{"compound": "inward diffusion of O at the Si-terminated C49-TiSi2(021) surface", "system": "axes a < c < b, 1.2 O atoms/nm², from its most stable site up to 2.37 Å deep to that 2.37 to 4.73 Å deep", "method": "RPBE + harmonic transition-state theory on rescaled rev-vdW-DF2 geometries and vibrations", "remark": "not checked against measurements; the real surface would probably be partly covered by its own adatoms; metastable, as a structure with a displaced host atom lies lower", "log10 of the rate constant in s⁻¹ (200 °C)": 2.2, "log10 of the rate constant in s⁻¹ (300 °C)": 4.1, "log10 of the rate constant in s⁻¹ (400 °C)": 5.4}